Calculated properties

PET-OMat-S (machine-learned potential) predicts that neutral Gd_i in CsGdS2 (R-3m) (28-atom supercell, referenced to the pure elements) has an E_f of 2.80 eV.
PBEsol gives Pt7Ni (Fm-3m) a density of electronic states g(E) within roughly 0.4 eV on either side of the Fermi level of 1.438 states/eV per atom, an electron spin polarization in an energy window around EF of -22.42 % and a maximum atom-resolved spin moment of 0.919 μ_B.
LDA predicts that the TiPdAu2 (100) surface (Pmmn) (film 9.4 angstroms in thickness) has a density of electronic states g(E) within roughly 0.2 eV on either side of the Fermi level of 0.799 states/eV per atom.
mBEEF gives A15 W3Si (Pm-3n) a density of electronic states g(E) within roughly 0.4 eV on either side of the Fermi level of 0.430 states/eV per atom.